Computed values

DFT-r2SCAN predicts that an In atom (bonded to 5 O; 3.69 Å from the defect) at an O vacancy (charge +2; the missing O was bonded to 3 In and 1 Zn; nearest metals In at 2.3 Å, In at 2.3 Å, Zn at 2.6 Å, In at 2.6 Å and In at 3.7 Å) in amorphous In-Ga-Zn-O (In:Ga:Zn = 5:1:3) (remark: such values missed their lab check, which had only other elements; a learned potential made the glass) has a ¹¹⁵In nuclear quadrupole coupling constant (C_Q) of -309 MHz and an asymmetry parameter of the nuclear quadrupole interaction of 0.87.

HSE06 on r2SCAN geometries predicts that an In atom (bonded to 5 O at 2.08 to 2.41 Å) in low-density non-crystalline InGaZnO$_4$ (mass density 4.75 g/cm³) (defect-free, quenched sample 8) (remark: such values missed their lab check, which had only other elements; a learned potential made the glass) has a ¹¹⁵In nuclear quadrupole coupling constant (C_Q) of -168 MHz.